DFT results

| compound | system | functional | remark | result |
|---|---|---|---|---|
| isolated slab with 8 metal-atom layers built from bulk P21/c HfO2 in the (001) orientation | 2 H2O adsorbed on each surface per 26 Å² cell | r2SCAN+rVV10 | this method missed its lab check | surface energy (mean of both faces, relative to the crystal and free H2O at 0 K) -0.04 J/m²; energy change from the bare film (per H2O taken up, negative if favorable) -1.707 eV |
| Pbcn Hf0.5Zr0.5O2 (111) slab in vacuum (4 cation layers) | indexed with a = 4.9 Å, b = 5.7 Å, c = 5.2 Å, alternating Hf/Zr layers, no adsorbates | LDA on r2SCAN+rVV10 geometries | not checked against measurements; it may have no barrier to the lower form; only metastable | surface energy (mean of both faces) 1.51 J/m²; energy relative to the bulk monoclinic (P21/c) phase 762.5 meV per cation; magnitude of the difference between its faces' vacuum levels 0.11 eV |
| isolated slab with 6 metal-atom layers built from bulk ferroelectric Pca21 ZrO2 in the (100) orientation | polar axis: c, biaxial strain: +3%, adsorbates: none | PBEsol on r2SCAN+rVV10 geometries | not checked against measurements; it may have no barrier to the lower form; only metastable | surface energy (mean of both faces, relative to the equally strained crystal) 1.52 J/m²; energy relative to the bulk monoclinic (P21/c) phase without strain 576.6 meV per cation; magnitude of the difference between its faces' vacuum levels 0.17 eV |